First-principles data

Q: What does DFT (PBEsol) give for nitrogen on the oxygen site (N_O) (next to 1 Ga and 1 Si) in Ca₃Ga₃Si₂TaO₁₄ (P321) (1 in 28)?
A: The M_tot per cell is 1 Bohr magnetons and the highest spin magnetic moment among all atomic sites is 0.553 Bohr magnetons.

Q: What does r2SCAN meta-GGA give for iridium on the silicon site (Ir_Si) (site 2 of 2) in silicon(IV) oxide (C2/c) (1 in 18) (remark: doubtful: the cell isn't fully relaxed)?
A: The M_tot per cell is 1 Bohr magnetons and the highest spin magnetic moment among all atomic sites is 0.397 Bohr magnetons.